Computed values

Formula  Symmetry  Case  Functional  Remark  Atomic p spin population ρp (PAW sphere) [electrons]
sapphire (Al2O3)  -  Ca–H complex (Ca_Al–H_i), charge +2, spin 1, about C1 symmetry, nucleus: O with 3 Al at 1.87 to 1.97 Å, 1 O at 2.14 Å and 1 Ca at 2.16 Å, 5.79 Å from the atom with the most spin  hybrid DFT (HSE06)  -  0.390
monoclinic ZrO2  -  Hf–Ti complex (Hf_Zr–Ti_Zr), charge -1, spin 1/2, about C1 symmetry, nucleus: O with 2 Zr at 2.01 to 2.12 Å and 1 Ti at 2.05 Å, 2.05 Å from the atom with the most spin  hybrid DFT (HSE06)  -  -0.001
zircon-type HfSiO4  -  F–H complex (F_O–H_i), charge +1, spin 1/2, about C1 symmetry, nucleus: O with 1 Si at 1.60 Å and 2 Hf at 2.20 to 2.24 Å, 2.61 Å from the atom with the most spin  hybrid DFT (HSE06)  this charge is never the stable one  0.016
HfO2  Pca21  Si on Hf's site next to Si on Hf's site, charge -1, spin 1/2, about C1 symmetry, nucleus: O with 1 Si at 1.65 Å and 2 Hf at 2.19 to 2.21 Å, 1.65 Å from the atom with the most spin  hybrid DFT (HSE06)  this charge is never the stable one; the electron may be partly the host's own  0.053
ZrHfO4  Pc  N–Ti complex (N_O–Ti_Hf), polar orthorhombic phase, Hf and Zr in alternate (001) planes, charge 0, spin 1/2, on the O site with 2 Hf and 1 Zr at a mean 2.11 Å, about C1 symmetry, nucleus: O with 2 Hf at 2.03 to 2.16 Å and 1 Zr at 2.16 Å, 2.69 Å from the atom with the most spin  hybrid DFT (HSE06)  this charge is never the stable one  0.032